Calculated properties

[GFN1-xTB (tight binding)] Cu (space group Fm-3m), -2.25% biaxial strain in the (001) plane: energy relative to the unstrained cell = 2.036 meV/atom, mean in-plane stress, positive in tension = -1.366 GPa
[PBEsol] tetragonal Br₂CsF (space group P4/mmm, no. 123), under biaxial strain of +2% in the (001) plane: energy relative to the unstrained cell = 2.221 meV/atom, mean in-plane stress, positive in tension = 0.549 GPa
[PET-OMat-S (machine-learned potential)] fluorite-type niobium dihydride, uniaxial strain ε = +2.4% along [001]: energy relative to the unstrained cell = 2.161 meV/atom, uniaxial stress, positive in tension = 3.829 GPa
[PET-MAD-S 1.6 (machine-learned potential)] antifluorite lithium telluride (space group Fm3̄m, no. 225), uniaxial strain ε = +2.4% along [111]: energy relative to the unstrained cell = 2.111 meV/atom, uniaxial stress, positive in tension = 1.178 GPa
[rev-vdW-DF2] tetragonal intermetallic TiCd (space group P4/nmm, no. 129), under biaxial strain of +3% in the (001) plane (remark: doubtful): energy relative to the unstrained cell = 12.16 meV/atom
[PBE] tetragonal ordered Sn₀.₅Ge₀.₂₅Si₀.₂₅ (space group P4̄m2, no. 115), +3.6% (001) biaxial strain, out-of-plane dimension fixed: energy relative to the unstrained cell = 23.88 meV/atom, mean in-plane stress, positive in tension = 3.551 GPa
[PET-OMAD-S (machine-learned potential)] tetragonal ordered Cd₀.₅Zn₀.₅Se (space group P4̄m2, no. 115), uniaxial strain ε = -3% along [001]: energy relative to the unstrained cell = 2.446 meV/atom, uniaxial stress, positive in tension = -0.982 GPa
[EAM (force field)] hcp silver (space group P6₃/mmc, no. 194), uniaxial strain ε = +1% along [11̄00]: energy relative to the unstrained cell = 0.533 meV/atom, uniaxial stress, positive in tension = 0.996 GPa
[PET-OMAD-S (machine-learned potential)] sudburyite (palladium antimonide), under biaxial strain of +2% in the (0001) plane: energy relative to the unstrained cell = 6.983 meV/atom, mean in-plane stress, positive in tension = 2.708 GPa
[r2SCAN] cubic intermetallic AuGa₂ (space group Fm3̄m, no. 225), +3% (001) biaxial strain, out-of-plane dimension fixed (remark: doubtful): energy relative to the unstrained cell = 18.62 meV/atom
[GFN1-xTB (tight binding)] cooperite (platinum(II) sulfide), uniaxial strain ε = -0.75% along [001] (remark: doubtful: it relaxed to a cell whose proportions differ from the given one's by over 8%): energy relative to the unstrained cell = 0.250 meV/atom, uniaxial stress, positive in tension = -0.612 GPa
[PET-OMAD-S (machine-learned potential)] β-cristobalite silica (space group I4̄2d, no. 122), under biaxial strain of -4.5% in the (110) plane: energy relative to the unstrained cell = 15.36 meV/atom, mean in-plane stress, positive in tension = -3.761 GPa
[rigid-ion Morse (force field)] wurtzite zinc oxide, -2.25% (0001) biaxial strain, out-of-plane dimension fixed: energy relative to the unstrained cell = 13.85 meV/atom, mean in-plane stress, positive in tension = -8.956 GPa
[r2SCAN] cubic potassium auride oxide (space group Pm3̄m, no. 221), -1.5% (001) biaxial strain, out-of-plane dimension fixed: energy relative to the unstrained cell = 2.827 meV/atom, mean in-plane stress, positive in tension = -0.947 GPa
[PET-OMAD-S (machine-learned potential)] wurtzite AlN (space group P63mc), -2% biaxial strain in the (0001) plane: energy relative to the unstrained cell = 12.39 meV/atom, mean in-plane stress, positive in tension = -9.721 GPa
[LDA] hexagonal boron nitride (space group P6̄m2, no. 187), under biaxial strain of +1.5% in the (0001) plane: energy relative to the unstrained cell = 12.92 meV/atom, mean in-plane stress, positive in tension = 16.23 GPa
[AM05] trigonal ordered In₀.₅Al₀.₅N (space group P3m1, no. 156), under biaxial strain of -0.8% in the (0001) plane: energy relative to the unstrained cell = 1.649 meV/atom, mean in-plane stress, positive in tension = -2.573 GPa
[PBE] antifluorite Rb2Se (space group Fm-3m), +2.4% biaxial strain in the (001) plane, other dimensions held: energy relative to the unstrained cell = 4.262 meV/atom, mean in-plane stress, positive in tension = 0.729 GPa
[PBE] tetragonal lead titanate (space group P4mm, no. 99), +2.25% (001) biaxial strain, out-of-plane dimension fixed (remark: doubtful: it relaxed to a cell whose proportions differ from the given one's by over 8%): energy relative to the unstrained cell = 10.60 meV/atom, mean in-plane stress, positive in tension = 5.059 GPa
[LDA] tetragonal potassium lithium telluride (KLiTe) (space group P4/nmm, no. 129), +2% strain along the [001] axis, no transverse cell relaxation: energy relative to the unstrained cell = 1.098 meV/atom, uniaxial stress, positive in tension = 0.677 GPa
[r2SCAN] Si2CSn (space group Fmm2), -1% uniaxial strain along [001]: energy relative to the unstrained cell = 0.949 meV/atom, uniaxial stress, positive in tension = -1.577 GPa
[SevenNet-l3i5 (machine-learned potential)] B2 RuAl (space group Pm-3m), +1.6% uniaxial strain along [110], other dimensions held: energy relative to the unstrained cell = 2.968 meV/atom, uniaxial stress, positive in tension = 4.282 GPa
[PET-MAD-S 1.6 (machine-learned potential)] Heusler GeLiPd₂, uniaxial strain ε = -1% along [001]: energy relative to the unstrained cell = -0.027 meV/atom, uniaxial stress, positive in tension = 0.085 GPa
[PET-OMAD-S (machine-learned potential)] orthorhombic gallium (space group Cmce, no. 64), uniaxial strain ε = +1% along [100]: energy relative to the unstrained cell = 0.277 meV/atom, uniaxial stress, positive in tension = 0.475 GPa
[GFN1-xTB (tight binding)] tetragonal B₂NP (space group P4̄m2, no. 115), uniaxial strain ε = +3% along [001]: energy relative to the unstrained cell = 9.696 meV/atom, uniaxial stress, positive in tension = 11.80 GPa
[MACE-MPA-0 (machine-learned potential)] L12 Ag₃In, under biaxial strain of -1% in the (001) plane: energy relative to the unstrained cell = 0.693 meV/atom, mean in-plane stress, positive in tension = -0.605 GPa
[MACE-MPA-0 (machine-learned potential)] α-Ta2C (space group P-3m1), +3% uniaxial strain along [0001]: energy relative to the unstrained cell = 15.10 meV/atom, uniaxial stress, positive in tension = 11.33 GPa
[LDA] β-magnesium silicide, under biaxial strain of -0.75% in the (001) plane: energy relative to the unstrained cell = 1.225 meV/atom, mean in-plane stress, positive in tension = -1.077 GPa
[PET-MAD-S 1.6 (machine-learned potential)] orthorhombic cesium peroxide (space group Immm, no. 71), under biaxial strain of +1.2% in the (001) plane: energy relative to the unstrained cell = 1.230 meV/atom, mean in-plane stress, positive in tension = 0.621 GPa
[optB88-vdW] rhombohedral C₂HfSi (space group R3m, no. 160), +2% strain along the [0001] axis, no transverse cell relaxation: energy relative to the unstrained cell = 5.893 meV/atom, uniaxial stress, positive in tension = 7.096 GPa
[CHGNet 0.3.0 (machine-learned potential)] B2 MgY (space group Pm-3m), +2.4% uniaxial strain along [110], other dimensions held: energy relative to the unstrained cell = 2.999 meV/atom, uniaxial stress, positive in tension = 1.391 GPa
[r2SCAN+D3(BJ)] LiZnP (space group F-43m), -1.5% uniaxial strain along [001]: energy relative to the unstrained cell = 1.589 meV/atom, uniaxial stress, positive in tension = -1.985 GPa